Task: estimate the HSE result for CuP15 (space group P21/m).
Answer: calculated electronic band gap 1.9 eV

Q: What does r²SCAN give for Co3O4 (space group Fd-3m)?
A: The calculated Eg (direct) is 1.32 eV.